When the cleavage of SiH4* into SiH3* and H* on the (100) face of Co/Si-terminated CoSi predosed with 3.2 Me-amd per square nanometre (1.56 nm² cell, Me-amd: N,N'-dimethylacetamidinate) is calculated with rev-vdW-DF2 (remark: this method missed its lab check on clean surfaces' barriers; the layer has a lower arrangement that the search missed; the clean surface's cell may differ in width; the clean surface's value is doubtful), the ETS(covered) − ETS(clean), both relative to the gas phase is 0.43 eV.